[r²SCAN] Y12Ni6Sn in Im-3, (211) slab, outermost layer Y, subsurface a half-occupied layer of Y and Ni: outer atoms move out from slab middle (Y) = -0.16 Å
[r²SCAN] α-CaAlF5 in C2/c, (10-2) surface, ending in F over CaAlF3: outer atoms move out from slab middle (F) = -0.03 Å